Formula & System & Method & Remark & Result \\
\hline
amorphous In-Ga-Zn oxide (In:Ga:Zn = 4:1:1) & O atom (bonded to 4 In; 2.65 Å from the defect) at an O vacancy with one H 3.7 Å away (charge -1; as H on metal; the missing O was bonded to 4 In; the metals nearest to the vacant site are Ga at 1.7 Å, In at 1.7 Å, In at 1.8 Å, In at 3.2 Å and Zn at 3.6 Å) & r2SCAN & such values missed their lab check; a learned potential made the glass; it may ionize in a larger cell; metals trap two of the electrons, and in HSE06 such forms are almost never as stable as charge +1 & C_Q (e²qQ/h) of ¹⁷O -1.66 MHz; ηQ 0.38 \\
amorphous oxide with a metal composition of In:Ga:Zn = 1:2:1 & O atom (bonded to 1 In and 2 Ga; 3.01 Å from the defect) at an O vacancy holding one H (charge +1; as H on metal; the missing O was bonded to 2 Ga and 1 Zn; nearest metals Ga at 1.6 Å, Zn at 2.6 Å, Ga at 2.7 Å, Ga at 2.9 Å and Ga at 3.1 Å) & HSE06 on r2SCAN geometries & such values missed their lab check; a learned potential made the glass & C_Q (e²qQ/h) of ¹⁷O 5.01 MHz \\
amorphous oxide with a metal composition of In:Ga:Zn = 2:3:1 & O atom (bonded to 1 In and 2 Ga; 2.53 Å from the defect) at an O vacancy (charge +2; the missing O was bonded to 2 In and 1 Ga; nearest metals In at 1.7 Å, Ga at 2.1 Å, In at 2.5 Å, Ga at 2.8 Å and Zn at 3.0 Å) & HSE06 on r2SCAN geometries & such values missed their lab check; a learned potential made the glass; includes a lasting rearrangement of the glass & C_Q (e²qQ/h) of ¹⁷O 6.98 MHz \\
Ga-Zn-O in the amorphous phase (Ga:Zn at. ratio 5:1) & O atom (bonded to 3 Ga at 1.87 to 1.93 Å), defect-free quenched configuration #3 & r2SCAN & such values missed their lab check; a learned potential made the glass & C_Q (e²qQ/h) of ¹⁷O 5.59 MHz; ηQ 0.36 \\
amorphous In-Ga oxide (In:Ga = 1:5) & O atom (bonded to 3 Ga; 3.52 Å from the defect) at interstitial H (charge -1; as a hydroxyl; nearest metals Ga at 2.2 Å, Ga at 2.3 Å, In at 2.7 Å, Ga at 3.3 Å and Ga at 3.6 Å) & HSE06 on r2SCAN geometries & such values missed their lab check; a learned potential made the glass; the structure isn't a minimum in HSE06; it may ionize in a larger cell; metals trap two of the electrons, and in HSE06 such forms are almost never as stable as charge +1 & C_Q (e²qQ/h) of ¹⁷O 4.12 MHz \\
amorphous In-Ga oxide (In:Ga = 2:1) & O atom (bonded to 3 In at 2.05 to 2.13 Å), defect-free, quenched sample 4 & r2SCAN & such values missed their lab check; a learned potential made the glass & C_Q (e²qQ/h) of ¹⁷O 4.97 MHz; ηQ 0.36 \\
In-Zn-O in the amorphous phase (In:Zn at. ratio 5:1) & O atom (bonded to 4 In at 2.10 to 2.34 Å), defect-free quenched configuration #4 & HSE06 on r2SCAN geometries & such values missed their lab check; a learned potential made the glass & C_Q (e²qQ/h) of ¹⁷O 2.59 MHz \\
amorphous oxide with a metal composition of In:Ga:Zn = 1:1:2 & O atom (neighbours Ga at 1.89 Å (which has 4 O), Zn at 2.01 Å (4 O), Zn at 2.02 Å (4 O), Zn at 2.20 Å (4 O); 2.74 Å from the defect) at an O vacancy holding two H (charge 0; as two H on metals; the missing O was bonded to 1 In, 1 Ga and 2 Zn; nearest metals In at 2.1 Å, Zn at 2.1 Å, Zn at 2.1 Å, Ga at 2.5 Å and Zn at 3.4 Å) & LAK on r2SCAN geometries & such values missed their lab check; a learned potential made the glass & C_Q (e²qQ/h) of ¹⁷O 1.76 MHz; ηQ 0.65 \\
In-Ga-O in the amorphous phase (In:Ga at. ratio 1:2) & O atom (bonded to 3 Ga at 1.78 to 2.03 Å), defect-free quenched configuration #8 & r2SCAN & such values missed their lab check; a learned potential made the glass & C_Q (e²qQ/h) of ¹⁷O 5.27 MHz; ηQ 0.84 \\
a-InGaZnO4 obtained at a quenching rate of 3 K ps⁻¹ & O atom (bonded to 2 In and 1 Ga at 1.81 to 2.10 Å), defect-free quenched configuration #6 & r2SCAN & such values missed their lab check; a learned potential made the glass & C_Q (e²qQ/h) of ¹⁷O 5.94 MHz; ηQ 0.18 \\
amorphous In-Zn oxide (In:Zn = 1:5) & O atom (bonded to 4 Zn; 2.85 Å from the defect) at an O vacancy holding two H (charge +2; as one H on metal and a hydroxyl; the missing O was bonded to 2 In and 2 Zn; nearest metals Zn at 1.9 Å, Zn at 1.9 Å, In at 2.6 Å, In at 2.9 Å and Zn at 3.3 Å) & HSE06 on r2SCAN geometries & such values missed their lab check; a learned potential made the glass; the sign means little, as η is near 1 & C_Q (e²qQ/h) of ¹⁷O -2.59 MHz \\
Ga-Zn-O in the amorphous phase (Ga:Zn at. ratio 1:5) & O atom (bonded to 3 Zn at 1.91 to 1.95 Å), defect-free quenched configuration #7 & r2SCAN & such values missed their lab check; a learned potential made the glass & C_Q (e²qQ/h) of ¹⁷O 2.53 MHz; ηQ 0.76 \\